Calculated properties

Compound & Symmetry & Method & Cell volume per atom [Å3/atom] \\
\hline
Pb2SeTe & P-4m2 & DFT (PBE) & 44.9 \\